Computed values

Rh4VMg3(110) surface in P4/mmm, 8.6 Å thin film / r²SCAN / E_vac − E_F: 4.36 eV
Y3PTe2, slab model of the (10-10) surface, ~11 Å thick, indexed on the ordered crystal's axes, outermost Te replaced by S / r²SCAN / E_vac − E_F: 3.25 eV
ZnCaAsCl, Te substituting for Cl in a sheet, 1/8 substitution / HSEsol (remark: doubtful) / E_vac − E_F: 5.27 eV
GaPdY2(110) surface in Fm-3m, 12.4 Å thin film / optB88-vdW / E_vac − E_F: 3.68 eV